Calculated properties

[r2SCAN] natroxalate (Na₂C₂O₄): shear modulus of elasticity = 20 GPa, Young's modulus = 52 GPa
[r2SCAN+U] MnPO4 [Pnma]: magnetic moment per atom = 0.00 Bohr magnetons per atom
[r2SCAN+DMFT at 600 K with a fixed double counting] MnP-type FeAs [Pnma, orthorhombic], double counting: fixed, kelvin: 600: magnetic-ion contribution to the states at the poorer edge of the DMFT gap (0 if there is no gap or a wide band sets it) = 0.00 %
[derived from AFQMC on cohesion (with the RPA's size correction)] triclinic CaGe₂O₅: cohesive energy gain due to electron correlation = 2.05 eV/atom
[r2SCAN] FeCo3Ni3 [R3m], (0001) surface: E_surf = 2.00 J/m^2
[r2SCAN+U] Li₄Ni₃Mn₃W₂O₁₆ [Cm, monoclinic]: highest magnetic moment on any atom = 3.29 Bohr magnetons, magnetic polarization J = 0.04 T, energy of the lowest non-ferromagnetic order relative to the ferromagnetic state = -28 meV per magnetic atom
[r2SCAN] Li₃RhAl₄ [I4/mmm, tetragonal]: calculated bandgap energy = 0.00 eV
[r2SCAN] MoAlGe [Fdd2, orthorhombic]: bulk elastic modulus = 175 GPa
[a calculation of effective masses (r2SCAN on HSE06's structure, without spin-orbit coupling)] Cu2CdGeTe2S2 [C2]: avg. m_h* = 0.63 mₑ, minimum eigenvalue of the hole effective-mass tensor = 0.40 mₑ, maximum eigenvalue of the hole effective-mass tensor = 1.67 mₑ, hole density-of-states effective mass = 0.91 mₑ, separation ΔE between the top valence band and the next lower band at the hole band edge = 0.05 eV, smallest energy separation to the next band among states near the valence band maximum = 0.02 eV
[r2SCAN+rVV10] Co₈Ni [I4/mmm, tetragonal]: density ρ = 9.14 g/cm3, E_compound − E_competing phases = 19 meV/atom, atomization energy per atom = 4.97 eV/atom, density of states at the Fermi level = 0.76 per eV per atom
[r2SCAN] Ag3PSe4 [Pmn21]: electronic contribution to the dielectric constant from r2SCAN = 8.19
[r2SCAN] LaAl₄ [I4/mmm, tetragonal]: bulk elastic modulus = 73 GPa
[HSE06] Cu2CdSnSe3S [Cm]: calculated E_g^dir = 0.74 eV, calculated E_g (with SOC) = 0.68 eV
[r2SCAN+rVV10] sulvanite (Cu₃VS₄), (100)-oriented surface (remark: may be polar): E_surf = 0.87 J/m^2
[r2SCAN] Zr₃SiO₈ [I4̄2m, tetragonal]: shear modulus of elasticity = 40 GPa, Young's modulus = 114 GPa
[r2SCAN] LaVGe₃ [P6₃/mmc, hexagonal], (101̄0)-oriented surface: E_surf = 1.22 J/m^2
[r2SCAN] YAl₇N₈ [Cm, monoclinic]: bulk elastic modulus = 188 GPa
[LAK] SrZn₂P₂ [P3̄m1, trigonal]: magnetic moment per atom = 0.00 Bohr magnetons per atom
[r2SCAN] half-Heusler LiAlSi: density ρ = 1.99 g/cm3, E_compound − E_competing phases = -102 meV/atom, atomization energy per atom = 3.54 eV/atom
[r2SCAN] YTa₃C₄ [Cmmm, orthorhombic]: magnetic moment per atom = 0.00 Bohr magnetons per atom
[r2SCAN+U] SrAg₂MnV₂O₈ [C2/c, monoclinic]: shear modulus of elasticity = 22 GPa, Young's modulus = 58 GPa
[r2SCAN] NiTi₂O₅ [Cmcm, orthorhombic]: shear modulus of elasticity = 74 GPa, Young's modulus = 196 GPa
[r2SCAN] Sc₂Pt [Pnma, orthorhombic], (112)-oriented surface: E_surf = 1.44 J/m^2
[r2SCAN] xenotime YPO₄ [I4₁/amd, tetragonal]: magnetic moment per atom = 0.00 Bohr magnetons per atom